Compound, Case, Method, Remark, Result
"SiO₂(101) (α-cristobalite, single SiOH: 4.9 nm⁻²)", "Mo atom (in a molecule with no bond to the surface; bonded to 4 N) of intact adsorbed Mo(NMe2)4, coverage 0.61 per nm²", PBEsol ΔSCF on r2SCAN+rVV10 geometries, "its lab check passed, but had no case like this; its calibration, in a metal, may not carry over; less sure for a transition metal in a compound", "Mo 3d5/2 binding energy (referenced to the vacuum level of the adsorbate-free surface, calibrated to one measured line) 233.47 eV"
"InGaZnO₄ (amorphous, quench rate = 3 K/ps)", "O atom (bonded to 2 In, 1 Ga and 1 Zn; 2.74 Å from the defect) at an O vacancy (charge +2; the missing O was bonded to 1 In and 1 Ga; nearest metals In at 2.3 Å, Zn at 2.9 Å, Ga at 3.1 Å, In at 3.2 Å and In at 3.3 Å)", LAK on r2SCAN geometries, such values missed their lab check; a learned potential made the glass; includes a lasting rearrangement of the glass, ¹⁷O C_Q -1.97 MHz
"β-Si₃N₄ (0001) surface with NH₂ and NH densities of 6.0 and 6.0 nm⁻², respectively", "reaction N-H* + Mn(EtCp)2 → N-Mn(EtCp)* + EtCpH (first ligand exchange), 1.50 nm² cell", r2SCAN+rVV10, -, transition-state Bader charge of the reacting N atom -1.72 e; transition-state Bader charge of the reacting H atom 0.29 e; transition-state Bader charge of the reacting Mn atom 1.29 e
baddeleyite-type hafnium oxide, "(Ti_Hf + Hᵢ) complex, net spin 0 μB at charge +1 and 1 μB at charge 0, in a metastable form at charge +1", HISS, such values missed their lab check, "vertical optical emission energy, conduction band to defect, charge +1 before capture 1.97 eV; vertical excitation energy from the defect level to the CBM, initial charge state 0 4.24 eV"
monoclinic P21/c HfO₂ with 6.25% cation-site Lu doping and 1.56% of O sites vacant for charge compensation, "clamped to the polar phase's (111) plane at -2% biaxial strain, in its own lowest orientation, one quasi-random Hf30Lu2O63 cell", LDA, not checked against measurements; the monoclinic phase is strongly distorted, total energy difference with respect to the Pca2_1 ferroelectric film 20.9 meV per formula unit
reaction Al(C2H5)3* → Al(C2H5)2* + C2H5* on Al/Ni-terminated NiAl(110) precovered with 3.0 Me-amd per nm², "1.64 nm² cell, Me-amd: N,N'-dimethylacetamidinate", harmonic transition-state theory on RPBE//rev-vdW-DF2, "the barrier may be too high, as the path starts above the reactants' lowest state; may be too fast, as any rise to the separated fragments isn't counted; the reactant is unbound in this method, so this means little", lg(k_fwd/s⁻¹) at 200 °C -41.0; lg(k_fwd/s⁻¹) at 300 °C -32.3; lg(k_fwd/s⁻¹) at 400 °C -26.2
"hydroxylated bixbyite In2O3(111), with 3.4 bridging OH per nm²", "O atom (in C2H6InO3; bonded to H and O; donating an H bond to O) of the adsorbed product of the step O-InMe2* + O3 → O-InMe(CH2-OOOH)* (earlier: InMe3 binds at O-H and loses Me as CH4), coverage 0.56 per nm²", r2SCAN on r2SCAN+rVV10 geometries, the product may have lower forms, O Bader charge (ground state) -0.65 e
bilayer of HfSSe (Se-Hf-S from the bottom) on HfSSe (S-Hf-Se from the bottom) midway between AbC AbC and AbC BcA stacking, "sites lettered from the bottom, anions in capitals", optB86b-vdW, not checked against measurements; sensitive to the choice of valence shells, stacking energy relative to AbC AbC 28.80 meV per unit cell; interlayer gap Δz between the interfacial atomic planes 3.212 Å